- RhSi (space group P2₁3, #198), B20 structure, tensile strain along [111] with all other stress components zero: r²SCAN transverse strain (perpendicular to the load and to [2-1-1], at 1% tensile strain) -0.3 %, transverse strain (perpendicular to the load and to [2-1-1], at 2.5% tensile strain) -0.8 %, transverse strain (perpendicular to the load and to [2-1-1], at 5% tensile strain) -1.5 %, transverse strain (perpendicular to the load and to [2-1-1], at 7.5% tensile strain) -2.2 %, transverse strain (perpendicular to the load and to [2-1-1], at 10% tensile strain) -2.9 %, transverse strain (perpendicular to the load and to [2-1-1], at 12.5% tensile strain) -3.4 %